Simulation summary

Rb2LiScF6 (Fm-3m) by HSE06 -> theoretical band gap 9.39 eV